DFT results

* amorphous 1:1:2 indium-gallium-zinc oxide, O atom (bonded to 2 In and 2 Zn; 3.36 Å from the defect) at interstitial H (charge +1; as a hydroxyl; nearest metals Zn at 2.5 Å, Zn at 2.5 Å, In at 2.7 Å, In at 2.7 Å and In at 2.7 Å): r2SCAN (remark: such values missed their lab check; a learned potential made the glass; includes a lasting rearrangement of the glass) ¹⁷O QCC (C_Q) -3.14 MHz, electric field gradient asymmetry parameter 0.67
* amorphous In-Ga-Zn oxide (In:Ga:Zn = 2:3:1), O atom (bonded to 3 Ga; 3.43 Å from the defect) at an O vacancy holding two H (charge +2; as one H on metal and a hydroxyl; the missing O was bonded to 2 In and 2 Ga; nearest metals Ga at 1.9 Å, Ga at 2.4 Å, In at 2.5 Å, In at 3.0 Å and In at 3.4 Å): LAK on r2SCAN geometries (remark: such values missed their lab check; a learned potential made the glass) ¹⁷O QCC (C_Q) 4.26 MHz
* β-gallium oxide (#12), S_O–Fe_Ga pair, most stable configuration of each charge state: HSE06 (remark: not checked against measurements) trap level E_t − E_v (0/−1) 3.57 eV, dε(0/-1)/dP, referenced to the VBM 18 meV/GPa, pressure derivative of the (0/-1) level depth below the conduction-band minimum 29 meV/GPa
* (01-12) surface of α-AlF3 at its hexacoordinate site, reaction Al(HCOO)* + 2 F* → Al vacancy + AlF2(HCOO)(g) at a top Al atom (originally bonded to 6 F), periodic surface cell, 1.92 nm² in area: r2SCAN+rVV10 (remark: not checked against measurements) desorption energy of the etching product 6.53 eV